- In-Ga-O in the amorphous phase (In:Ga at. ratio 1:2), O atom (bonded to 2 In and 2 Ga; 3.08 Å from the defect) at interstitial H (charge -1; as a hydroxyl; nearest metals Ga at 2.5 Å, Ga at 2.6 Å, In at 2.8 Å, In at 3.0 Å and In at 3.1 Å): DFT (r2SCAN) (remark: such values missed their lab check; a learned potential made the glass; metals trap two of the electrons, and in HSE06 such forms are almost never as stable as charge +1; includes a lasting rearrangement of the glass) quadrupole coupling C_Q of ¹⁷O 1.72 MHz, field-gradient asymmetry η 0.75
- CH₂CN* → CHCN* + H* on the Ni/Si-terminated NiSi(010) surface (lattice parameters b < a < c): optB88-vdW//rev-vdW-DF2 (remark: the same calculation in rev-vdW-DF2 missed its lab check) activation barrier from the adsorbed reactant 1.23 eV
- amorphous Ga₂O₃ (a-Ga₂O₃), Ga atom (bonded to 5 O; to 4 O without the defect; 2.49 Å from the defect) at interstitial H (charge +1; as a hydroxyl; nearest metals Ga at 2.3 Å, Ga at 2.3 Å, Ga at 2.5 Å, Ga at 2.5 Å and Ga at 3.1 Å): DFT (r2SCAN) (remark: such values missed their lab check; a learned potential made the glass) quadrupole coupling C_Q of ⁷¹Ga 6.8 MHz, field-gradient asymmetry η 0.58
- wurtzite AlN [P63mc], Y on Al's site next to Zr on Al's site, charge -1, spin 1, about Cs symmetry, nucleus: Al with 4 N at 1.86 to 1.94 Å, 3.31 Å from the atom with the most spin: PBEsol on HSE06 geometries (remark: sensitive to the k-mesh) quadrupole coupling eQVzz/h of ²⁷Al 5.48 MHz, net spin on the atom (in its Voronoi cell) 0.009 electrons
- surface reaction CH₃OH(ads) → CH₃(ads) + OH(ads) on CO-covered Mo(110) (7.1 CO per nm²), 1.12 nm² cell: RPBE//rev-vdW-DF2 (remark: a lower path, on which other bonds change too, may exist; any barrier to entering the layer is left out) energy of the transition state relative to the gas-phase reactant 1.08 eV
- diamond cubic Si, point defect Cuᵢ, neutral, 1 unpaired electron: DFT (r2SCAN) (remark: sensitive to a small gap between the defect's levels) on-site force constant of Cu (in any direction) 2.9 eV/Å²
- In-Ga-Zn oxide (amorphous, 2:3:1 metal atomic ratio), O atom (bonded to 1 In, 1 Ga and 1 Zn; 2.58 Å from the defect) at an O vacancy holding one H (charge -1; as H on metal; the missing O was bonded to 1 In, 2 Ga and 1 Zn; nearest metals Zn at 1.6 Å, Ga at 2.0 Å, Ga at 2.1 Å, In at 2.5 Å and Ga at 2.9 Å): DFT (r2SCAN) (remark: such values missed their lab check; a learned potential made the glass; it may ionize in a larger cell; metals trap two of the electrons, and in HSE06 such forms are almost never as stable as charge +1) quadrupole coupling C_Q of ¹⁷O 5.68 MHz, field-gradient asymmetry η 0.69
- BP [F-43m], interstitial Li at the coherent twin boundary on (111), a rotation twin, charge +1: r²SCAN (VASP) shortest Li-B distance (on the lowest site in the fault) 2.080 Å, shortest Li-B distance (far from the fault) 2.016 Å